Simulation summary

DFT (PBE) run on Au3Ga3Sn2 in No. 25 finished: V/N = 23 Å³/atom
DFT (PBE) run on Al2HfMgO6 in No. 51, Pmma configuration, 33% heteroatomic pairs finished: relative energy E_rel (reference: Imm2 ordering) = 32.67 meV/atom
DFT (PBE) run on ordered Hg0.5Zn0.5Te in No. 156 finished: formation energy from the elements = -0.3 eV atom⁻¹
hybrid DFT (HSE06) run on ordered AlSb0.5P0.5 in No. 160 finished: computed energy gap = 1.1 eV
GW (G0W0@PBE) run on AlAs3Ga2 in No. 156, +3% (0001) biaxial strain finished: computed minimum vertical band gap = 0.703 eV
DFT (PBE) run on In3GaP4 in P-4m2, +1.6% biaxial strain in the (001) plane, other dimensions held finished: strain energy per atom = 5.246 meV/atom, average of the two in-plane principal stresses (tension taken as positive) = 2.087 GPa
DFT (LDA) run on InN3Y2 in No. 164 finished: conduction-band effective mass = 0.41 m0
GLLB-SC run on GaInO3 in No. 8 finished: directional harmonic mean hole mass ⟨1/mh*⟩⁻¹ = 1.633 m0
optB88-vdW run on ReSe4W, atomically thin sheet finished: WF = 4.4 eV
GFN1-xTB (tight binding) run on ordered Ge1.5Si0.5C in No. 156 finished: frequency of the lowest Γ-point optical mode (negative values denote imaginary frequencies) = 52.69 cm⁻¹
DFT (r2SCAN) run on ZrNbN2 in P4/mmm, +1.2% biaxial strain in the (001) plane finished: V/N = 12 Å³/atom
hybrid DFT (HSE06) run on ordered NbS1.5Se0.5, atomically thin sheet (remark: doubtful: this k-mesh is coarse for a metal) finished: WF = 6.2 eV